α-cristobalite SiO2(101) slab bearing 4.9 single silanols (≡Si-OH) per square nanometer of surface, band of the bend of OH bonded to Hf and Si (mixed with the Si-O stretch of OH bonded to Si; one mode per cell) at the reacting site after the step O-Hf(OMe)3* → O-HfH(OMe)2* + H2C=O (earlier: Hf(OMe)4 monomer binds at O-H and loses OMe as MeOH), A_cell = 1.6 nm² by r2SCAN+rVV10 (remark: not checked against measurements; the product may have lower forms) -> I_IR per cell (E ⊥ surface) 40 km/mol